Computed values

the dissociation of adsorbed MoCl₅ into adsorbed MoCl₄ and Cl on B-precovered Mo(110) (23.2 B atoms per nm²) (1.12 nm² cell) was studied in harmonic transition-state theory on RPBE//rev-vdW-DF2 (remark: an adsorbed state may be short-lived; the saddle is mainly another motion than the bond's breaking; further bonds break past the saddle), where its log₁₀(k_−1/s⁻¹), reverse step, per site with θ = 1 for each reacting adsorbate, T = 300 °C equals -12.1.